Computed values

the Cr₉Cd₃TeS₁₅(010) surface [Pm] was studied in r2SCAN meta-GGA (remark: may be polar), where its surface formation energy equals 0.9 J/m².

the AlPtY(101̄1) surface [P6̄m2] was studied in r2SCAN meta-GGA, where its surface formation energy equals 1.2 J/m².

The (110) surface of Cu2AuAsS4 [I-42m] was studied in r²SCAN+rVV10, where its surface formation energy equals 0.4 J/m².

the GaBiBa₂O₆(110) surface [Fm3̄m] was studied in r2SCAN meta-GGA, where its surface formation energy equals 1.0 J/m².

The (010) surface of B3AsP2 [Imm2] was studied in r²SCAN+rVV10, where its surface formation energy equals 2.1 J/m².

the Bi₂Ra₄O₉(001) surface [P1̄] was studied in r2SCAN meta-GGA, where its surface formation energy equals 0.8 J/m².

Within r2SCAN meta-GGA, the GaAuSe₂(001) surface [C2] (remark: may be polar) is found to have a surface formation energy of 0.9 J/m².

the MnMo₂B₄(110) surface [Immm] was studied in r2SCAN meta-GGA, where its surface formation energy equals 2.2 J/m².

Within r2SCAN meta-GGA, the RuAuCa₂O₆(001) surface [Imma] is found to have a surface formation energy of 1.3 J/m².

The (10-10) surface of LaHg2 [P63/mmc] was studied in r2SCAN meta-GGA, where its surface formation energy equals 0.8 J/m².

the FeCuSi₂N₄(001) surface [Pc] was studied in r²SCAN+rVV10 (remark: may be polar), where its surface formation energy equals 2.4 J/m².

the Pd₁₂Mn₃Ta(100) surface [P4/mmm] was studied in r2SCAN meta-GGA, where its surface formation energy equals 1.8 J/m².

the V₂SiO₄(120) surface [Imma] was studied in r2SCAN meta-GGA, where its surface formation energy equals 1.4 J/m².

The (100) surface of Pt8ReO4(PO4)(SO4)6 [P2] was studied in r2SCAN meta-GGA, where its surface formation energy equals 0.4 J/m².

Within r2SCAN meta-GGA, the Mn₂₃B₆(110) surface [Fm3̄m] is found to have a surface formation energy of 2.1 J/m².

the Al₄Cr₄V₃Nb(0001) surface [P3̄m1] was studied in r2SCAN meta-GGA, where its surface formation energy equals 2.2 J/m².

the As₃F(0001) surface [P3̄] was studied in r²SCAN+rVV10, where its surface formation energy equals 0.1 J/m².

The (112) surface of Cs4TeS [P4/mmm] was studied in r2SCAN meta-GGA, where its surface formation energy equals 0.2 J/m².

Within r2SCAN meta-GGA, the (11-20) surface of NaN3 [R-3m] is found to have a surface formation energy of 0.2 J/m².

Within r2SCAN meta-GGA, the (110) surface of LaCo4Al [Cmmm] is found to have a surface formation energy of 1.6 J/m².

Within r2SCAN meta-GGA, the Na₂KSb(0001) surface [P3̄m1] is found to have a surface formation energy of 0.1 J/m².

the half-Heusler NiMnSb(111) surface [F4̄3m] was studied in r2SCAN meta-GGA, where its surface formation energy equals 1.4 J/m².

Within r2SCAN meta-GGA, the MnTaLu₂C₃(101) surface [Cm] is found to have a surface formation energy of 1.9 J/m².

the BiNb₆Sb(221) surface [Pm3̄] was studied in r2SCAN meta-GGA, where its surface formation energy equals 2.0 J/m².

the AlB2-type Ni₂Th(101̄1) surface (no spin) was studied in r2SCAN meta-GGA, where its surface formation energy equals 1.3 J/m².

Within r2SCAN meta-GGA, the TaZrN₃(112̄0) surface [R3c] is found to have a surface formation energy of 1.8 J/m².

the Pd₆NiAg₃Se₈(1̄11) surface [P1] was studied in r2SCAN meta-GGA, where its surface formation energy equals 0.7 J/m².

the Ni₂FeAc(101̄4) surface [R3̄m] was studied in DFT (PBEsol), where its surface formation energy equals 1.4 J/m².

The (130) surface of Cs2SiAs2 [Ibam] was studied in r2SCAN meta-GGA, where its surface formation energy equals 0.1 J/m².

the Ir₃RhZn₂S₈(100) surface [P4̄3m] was studied in r2SCAN meta-GGA (remark: may be polar), where its surface formation energy equals 1.2 J/m².

the AlMn₂AgTe₄(001) surface [I4̄2m] was studied in r²SCAN+rVV10, where its surface formation energy equals 0.5 J/m².

the SnIn₂Te(110) surface [Pmma] was studied in r2SCAN meta-GGA, where its surface formation energy equals 0.3 J/m².